{"formula": "ZrNbN2(11-20) surface", "sg": "P-6m2", "case": "9.2 Å film", "xc": "PBE", "N(E) within ~0.2 eV of EF [states/eV per atom]": 0.565}
{"formula": "ZnGePAs(11-20) surface", "sg": "R3m", "case": "5.9 Å film", "xc": "PBE+D3", "N(E) within ~0.2 eV of EF [states/eV per atom]": 0.284}